Calculated properties

crystal; space group; method; remark; energy ħω_pl of the lowest plasma resonance (highest-conductivity or mean polarisation) [eV]
CaHf₃N₄; No. 221; r²SCAN, for the best-conducting or the mean polarisation; -; 2.45
Br₂C₂Zr₃; No. 164; r²SCAN, for the best-conducting or the mean polarisation; above a zero of ε1 at 1.82 eV that is too damped to count; 20.12
Cl₃Cu₅S₂; No. 156; r²SCAN, for the best-conducting or the mean polarisation; -; 1.62
C₃Cl₂Hf₄; No. 164; r²SCAN, for the best-conducting or the mean polarisation; above a zero of ε1 at 1.95 eV that is too damped to count; 21.59